Computed values

The (112̄0) facet of C1 K4 Se1 Zn1 (space group #160) (13.8 Å thin film) was studied in PBE (remark: doubtful), where its average DOS within approximately ±0.2 eV of the Fermi level equals 0.221 states/eV per atom.
A slab model of the (111) surface of Sn (roughly 8 Å in thickness, outermost Sn sites occupied by Sb) was studied in PBEsol, where its average DOS within approximately ±0.2 eV of the Fermi level equals 0.647 states/eV per atom.
Within PBEsol, C2 Mo1 Ti1 (space group #187) is found to have an average DOS within approximately ±0.2 eV of the Fermi level of 0.397 states/eV per atom and a mean carrier speed at the Fermi energy of 5.739 10⁵ m/s.
Within PBE, the (110) surface of Pd2Ni3 (space group I4/mmm) (3.8 Å film) is found to have an average DOS within approximately ±0.2 eV of the Fermi level of 1.698 states/eV per atom, a spin polarization P close to the Fermi level of -69.67 % and a largest single-site spin moment (m_max) of 0.828 μB.
Within PBEsol, the (100) facet of Be3 Ni1 (space group #139) (7.8 Å thin film) is found to have an average DOS within approximately ±0.2 eV of the Fermi level of 0.312 states/eV per atom.
Within r2SCAN+SOC, the (010) facet of Ge2 Pt1 Zr1 (space group #31) (6.2 Å thin film) is found to have an average DOS within approximately ±0.2 eV of the Fermi level of 0.528 states/eV per atom.
Within PBE, TaNbCN (space group Cm) is found to have an average DOS within approximately ±0.2 eV of the Fermi level of 0.526 states/eV per atom and a mean carrier speed at the Fermi energy of 3.341 10⁵ m/s.
As2 La1 Rh2 (space group #129) was studied in PBE, where its average DOS within approximately ±0.2 eV of the Fermi level equals 0.701 states/eV per atom.
Within LDA (VWN), the (001) facet of NaCl-type InP (13.7 Å thin film) is found to have an average DOS within approximately ±0.2 eV of the Fermi level of 0.543 states/eV per atom.
The (010) facet of Si4 V1 W1 (space group #65) (11.7 Å thin film) was studied in LDA, where its average DOS within approximately ±0.2 eV of the Fermi level equals 0.589 states/eV per atom.
A sheet of ZrMoSe2Te2 (space group Cm) (2 layers) was studied in LDA, where its average DOS within approximately ±0.2 eV of the Fermi level equals 0.498 states/eV per atom.
The (110) facet of Al1 Cu1 (space group #123) (10.0 Å thin film) was studied in PBEsol, where its average DOS within approximately ±0.2 eV of the Fermi level equals 0.290 states/eV per atom.
Si2 Sn1 (space group #74) was studied in PBE (remark: doubtful), where its average DOS within approximately ±0.2 eV of the Fermi level equals 0.127 states/eV per atom.
The (101̄0) facet of Mo2 Nb1 (space group #164) (13.1 Å thin film) was studied in MS2 (remark: doubtful: the cells may differ in a second way, such as a distortion that only some of them made, so their differences needn't come from the stated change), where its average DOS within approximately ±0.2 eV of the Fermi level equals 0.888 states/eV per atom.
Ge1 Pd2 Si1 (space group #11) was studied in PBE, where its average DOS within approximately ±0.2 eV of the Fermi level equals 0.282 states/eV per atom.
The (100) surface of BaCuRuAs2 (space group I-4m2) (4.1 Å film) was studied in r2SCAN+rVV10, where its average DOS within approximately ±0.2 eV of the Fermi level equals 0.646 states/eV per atom.
The (110) surface of Fe3Sn (space group Fm-3m) (6.3 Å film) was studied in RPBE, where its average DOS within approximately ±0.2 eV of the Fermi level equals 0.931 states/eV per atom, its spin polarization P close to the Fermi level equals -44.80 % and its largest single-site spin moment (m_max) equals 2.508 μB.
A (10-10) film of AuSn (about 8 Å thick, with Pd for the outermost Sn) was studied in PBE, where its average DOS within approximately ±0.2 eV of the Fermi level equals 0.411 states/eV per atom.
The (100) facet of B4 Cr3 (space group #71) (5.8 Å thin film) was studied in r2SCAN (remark: doubtful), where its average DOS within approximately ±0.2 eV of the Fermi level equals 0.666 states/eV per atom.
Within PBEsol, Pd4 S1 (space group #114) is found to have an average DOS within approximately ±0.2 eV of the Fermi level of 0.509 states/eV per atom.
The (010) facet of Al2 Ni1 (space group #11) (7.0 Å thin film) was studied in PBE, where its average DOS within approximately ±0.2 eV of the Fermi level equals 0.542 states/eV per atom.
Within PBE, the (100) facet of P2 Ru2 Y1 (space group #139) (10.0 Å thin film) is found to have an average DOS within approximately ±0.2 eV of the Fermi level of 0.489 states/eV per atom.
The (112̄0) facet of Co2 Cu2 Ni3 (space group #160) (6.2 Å thin film) was studied in PBE, where its average DOS within approximately ±0.2 eV of the Fermi level equals 1.141 states/eV per atom, its spin polarization P close to the Fermi level equals -70.93 % and its largest single-site spin moment (m_max) equals 1.922 μB.
Within PBE, the (101̄0) facet of Mo1 N2 V1 (space group #164) (7.2 Å thin film) is found to have an average DOS within approximately ±0.2 eV of the Fermi level of 0.613 states/eV per atom.